SevenNet-0 (machine-learned potential) gives Pd4NiAl5 (space group P4/mmm) a volume of 14.1 Å³/atom.

r²SCAN predicts that hexagonal Ge3NZr5 (space group P6_3/mcm) has a density of states within about 0.4 eV of the Fermi level of 0.430 states/eV per atom.

PBEsol gives the (001) surface of orthorhombic Mo3NbV (space group Cmcm) (8.8 Å film) a work function of 4.57 eV.

HSE06 predicts that ZrTiPt2Si2 (space group R3m) has a computed widest gap near the Fermi level of 1.783 eV and a computed gap between filled and empty levels of 1.783 eV.

PBEsol predicts that a neutral vacancy on the aluminum sublattice in cubic AlCaF6 (space group Fm-3m) (32-atom cell) has a density of states within about 0.4 eV of the Fermi level of 1.395 states/eV per atom.

LDA gives monoclinic Cu6GeSc2 (space group C2/m) a density of states within about 0.4 eV of the Fermi level of 0.539 states/eV per atom.

r²SCAN predicts that neutral antisite indium on the phosphorus sublattice (next to 4 Al) in orthorhombic Al5InP6 (space group C222) (24-atom cell) has a mean outward shift of the defect site's first shell of neighbours of 0.221 Å and a largest shift of a host atom of 0.236 Å.

r²SCAN gives a neutral Co vacancy in CoNi2Sb (space group P4/mmm) (32-atom cell) a mean outward shift of the defect site's first shell of neighbours of -0.004 Å and a largest shift of a host atom of 0.051 Å.

vdW-DF3-opt2 gives the (11-20) surface of hexagonal AgHfZn (space group P-6m2) (11.3 Å film) a work function of 4.78 eV.

r²SCAN predicts that the (010) surface of monoclinic CdPb5S6 (space group C2/m) (12.3 Å film) has a mean distance to the nearest neighbour of 2.711 Å, a distance between the film's outermost nuclei of 10.47 Å and a shortest distance between two atoms of 2.551 Å.

rSCAN predicts that the (11-20) surface of trigonal Cl6KLiPd (space group P312) (6.3 Å film) has an electron affinity of 5.44 eV.

vdW-DF-cx gives a tantalum dopant on a zirconium site (next to 2 C and 4 N) in triclinic CHf3N3Zr3 (space group P1) (1 in 9) (remark: doubtful: it includes the strain energy of another functional's geometry) a substitution energy of 1.20 eV.

PBEsol predicts that orthorhombic S2Sc3Se (space group Immm) has a density of states within about 0.2 eV of the Fermi level of 0.527 states/eV per atom.

PBEsol gives an iron dopant on a platinum site in tetragonal AgPd6Pt (space group P4/mmm) (1 in 4) a density of states within about 0.4 eV of the Fermi level of 1.312 states/eV per atom, a spin polarisation near the Fermi level of -6.63 %, a net spin moment of the cell of 6.957 μB and a largest spin moment on one atom of 3.403 μB.

MACE-MPA-0 (machine-learned potential) gives the (11-20) surface of In5As2Sb3 (space group R-3m) (4.1 Å film) a surface energy of 0.21 J/m2.

SOGGA gives the (010) surface of orthorhombic Cd2Hg3S3Se2 (space group Imm2) (6.3 Å film) an electron affinity of 4.46 eV.

PBEsol gives hexagonal NiZn3Zr2 (space group P6_3/mmc) (remark: without LO-TO splitting) a highest zone-center phonon of 295 cm-1.

r2SCAN+SOC predicts that the (101) surface of Ti4CuBi2 (space group I4/mcm) (10.9 Å film) has a work function of 3.77 eV.

HSE06 gives a (100) film of TaAsO5 (about 10 Å thick (on the ordered crystal's own axes), with S for the outermost O) a computed smallest direct gap of 2.504 eV.

PET-OMat-S (machine-learned potential) predicts that rhombohedral AsCdGaSe (space group R3m) has a shear modulus (Hill average) of 24.59 GPa, a Young's modulus (Hill average) of 63.27 GPa, a Poisson's ratio (Hill average) of 0.287, a longitudinal speed of sound in a polycrystal of 3.962 km/s, a transverse speed of sound in a polycrystal of 2.166 km/s and an elastic Debye temperature of 240.8 K.

r²SCAN predicts that Pt3Cu7 (space group P-1) has a lattice constant a of 3.751 Å, a lattice constant b of 5.217 Å and a lattice constant c of 6.936 Å.

PET-OMat-S (machine-learned potential) predicts that a neutral vacancy on the iron sublattice (14-fold site) in tetragonal Fe3Ta2Ti (space group P4/mmm) (24-atom cell, from the pure elements) has a formation energy of 1.78 eV.

rVV10 predicts that trigonal Se6Sn2Zr (space group P-31m) (remark: doubtful: it relaxed to a cell whose proportions differ from the given one's by over 8%) has a volume of 27.0 Å³/atom.

MACE-MPA-0 (machine-learned potential) gives a sulfur dopant on a nitrogen site (next to 6 W) in hexagonal MoN3W2 (space group P-6m2) (1 in 12) a substitution energy of 2.10 eV.

M06 gives monoclinic Al3As2GaIn2P4 (space group Cm) a computed band gap of 2.63 eV.

MACE-MPA-0 (machine-learned potential) gives monoclinic CdCo2La4Zn2 (space group P2/m) a bulk modulus of 45 GPa.

MS0 gives tetragonal MoRh23Ti8 (space group P4/mmm) a density of states within about 0.4 eV of the Fermi level of 0.712 states/eV per atom.

r2SCAN+D3(BJ) gives a lanthanum dopant on a niobium site in hexagonal Nb3Se4 (space group P6_3/m) (1 in 12) a density of states within about 0.4 eV of the Fermi level of 0.359 states/eV per atom.

SOGGA gives rhombohedral Ag6NbTa2 (space group R-3m) a density of states within about 0.4 eV of the Fermi level of 0.357 states/eV per atom and an energy of mixing from NbAg2 and TaAg2 in the P6/mmm structure of -0.750 meV/atom.

MACE-MPA-0 (machine-learned potential) gives orthorhombic Cd2MgSSe2 (space group Cmc2_1) a volume of 27.8 Å³/atom.

HISS predicts that tetragonal Ga4IrZn (space group I4/mcm) has a density of states within about 0.4 eV of the Fermi level of 0.331 states/eV per atom.

MGGAC gives neutral antisite aluminum on the indium sublattice (site 5 of 5) in monoclinic AlAsIn5P5 (space group Cm) (36-atom cell) a computed widest gap near the Fermi level of 2.045 eV and a computed gap between filled and empty levels of 2.045 eV.